* SbAsTe3 in #160: HSE06+D3 E_f -0.05 eV per atom
* BaAgGa6 in #123: DFT (r2SCAN) E_f -0.32 eV per atom
* LuCuGe in #187: DFT (r2SCAN) E_f -0.65 eV per atom
* ordered CdTe0.25S0.75 in #215: r2SCAN+rVV10 E_f -0.69 eV per atom
* Ca(OH)Cl in #186: HSE06+D3 E_f -2.34 eV per atom
* BaRhBi2 in Cmcm: DFT-PBEsol E_f -0.59 eV per atom
* Zr4ON3 in #65: optB86b-vdW E_f -2.15 eV per atom
* CuGa2AsTe2 in I-4m2: DFT (r2SCAN) E_f -0.36 eV per atom
* MgZn2Se3 in Cc: r2SCAN+rVV10 E_f -1.02 eV per atom
* CaCd3O4 in Cmmm: r2SCANh E_f -1.75 eV per atom
* Ni3(AsO4)2 in #64: r2SCAN+U+rVV10 E_f -1.41 eV per atom [experimental value: Ni3(AsO4)2 (phase not stated): formation enthalpy = -1849.3 kJ/mol (298.15 K)]
* Ag2CdSiTe4 in #121: DFT (r2SCAN) E_f -0.22 eV per atom